Q: What does G0W0@ωB97X-D3(BJ)//ωB97X-D3(BJ) give for gaseous OsI3 (name: osmium triiodide) (remark: not checked against measurements)?
A: The ionization energy of occupied level 19, counted from the highest, degenerate levels grouped is 12.9 eV, the ionization energy of occupied level 20, counted from the highest, degenerate levels grouped is 13.2 eV, the ionization energy of occupied level 21, counted from the highest, degenerate levels grouped is 21.1 eV, the ionization energy of occupied level 22, counted from the highest, degenerate levels grouped is 21.5 eV and the ionization energy of occupied level 23, counted from the highest, degenerate levels grouped is 21.7 eV.